Simulation summary

According to TM, V3Te4Se2 (P3m1, no. 156) has a net magnetic moment μ of 0.34 μ_B/atom.
At the MS2 level, Pb5Se3Te2 (R-3m, no. 166) shows a theoretical VBM–CBM gap of 0.61 eV.